DFT results

[r²SCAN] HfTa3Si2 [Fmm2]: D_calc = 13.02 g cm⁻³, energy above the convex hull of competing phases = 34 meV atom⁻¹, cohesive energy per atom = 7.24 eV/atom, density of states at the Fermi level = 0.54 per eV per atom